Calculated properties

* N vacancy near the interface of SiO2 on Si3N4 (model 2), z = 6.3 Å into a-Si$_3$N$_4$ (z = 0 at interface 2), bonding neighbors: 3 Si: HISS (remark: one site in one model; a metastable level in HSE06; the glass itself may hold the carrier; the defect moves or rebonds away from this site; not converged with the cell's size; the same calculation in HSE06 missed its lab check) (-1/-2) charge transition level above the VBM of amorphous Si$_3$N$_4$ 4.75 eV, (-2/-3) charge transition level above the VBM of amorphous Si$_3$N$_4$ 4.63 eV